Within r2SCAN, ZnCd2S3 in Imm2 is found to have a calculated band gap Eg of 1.77 eV.